Calculated properties

According to r2SCAN+U, CrFeBa2O5 (Pmc21) has a theoretical density of 5.48 g/cm³ and a formation energy with respect to competing phases of -18 meV atom⁻¹.